{"compound": "O at the coincidence interface of Ir(111) with Ti-terminated TiN(111)", "system": "one solute atom per 1.02 nm², matched at 16:13 surface cells, rotated by 13.9°, TiN strained by 0.8% and 0.8%", "method": "RPBE", "remark": "not checked against measurements; an idealized interface, with no sites tried inside the TiN", "segregation energy from a substitutional site in bulk Ir (negative if bound) (most stable site) [eV]": -2.91}
{"compound": "Mo/TaN/Mo via interface, bcc (110) on both sides, with ≈20 Å of melt-quenched TaN", "system": "lowest-energy of 3 small samples, layers listed bottom to top, close-packed rows parallel", "method": "r²SCAN", "remark": "a learned potential made the glass", "net Bader charge per area of the lower Mo [e/nm²]": 2.8, "net Bader charge per area of the TaN [e/nm²]": -6.2, "net Bader charge per area of the upper Mo [e/nm²]": 3.4}